Task: estimate the r2SCAN meta-GGA result for Fe1 In2 Pt9 (#123).
Answer: V$_{zz}$ at the Fe nucleus 0.24 ×10²¹ V/m²

Q: What does r2SCAN meta-GGA give for Ag3 Au1 Sr2 Zn4 (#115)?
A: The V$_{zz}$ at the Au nucleus is 19.6 ×10²¹ V/m² and the gold electric field gradient (EFG) asymmetry parameter is 0.00.

Task: estimate the r2SCAN meta-GGA result for IrPtSn2 (Pmma).
Answer: V$_{zz}$ at the Ir nucleus -30.2 ×10²¹ V/m², iridium electric field gradient (EFG) asymmetry parameter 0.01, Ir quadrupolar coupling magnitude 596 MHz, maximum iridium nuclear quadrupole resonance (NQR) frequency 298 MHz, V$_{zz}$ at the Pt nucleus -23.4 ×10²¹ V/m² and platinum electric field gradient (EFG) asymmetry parameter 0.08

Task: estimate the r2SCAN meta-GGA result for Ir1 Ni2 Sr1 (#160).
Answer: V$_{zz}$ at the Ir nucleus 17.3 ×10²¹ V/m² and iridium electric field gradient (EFG) asymmetry parameter 0.00

Q: What does r2SCAN meta-GGA give for Ba2 In4 Pt1 Rh1 (#38)?
A: The V$_{zz}$ at the Pt nucleus is 24.4 ×10²¹ V/m² and the platinum electric field gradient (EFG) asymmetry parameter is 0.12.

Task: estimate the r2SCAN meta-GGA result for Al2 Au1 Ca1 Pt1 (#129).
Answer: V$_{zz}$ at the Pt nucleus -1.62 ×10²¹ V/m² and platinum electric field gradient (EFG) asymmetry parameter 0.00

Task: estimate the r2SCAN+rVV10 result for La6IrSe3S2 (C2/m).
Answer: V$_{zz}$ at the Ir nucleus -22.6 ×10²¹ V/m², iridium electric field gradient (EFG) asymmetry parameter 0.70, Ir quadrupolar coupling magnitude 447 MHz and maximum iridium nuclear quadrupole resonance (NQR) frequency 241 MHz

Q: What does r2SCAN meta-GGA give for Ir1 La6 Ni2 (#14)?
A: The V$_{zz}$ at the Ir nucleus is 11.2 ×10²¹ V/m² and the iridium electric field gradient (EFG) asymmetry parameter is 0.49.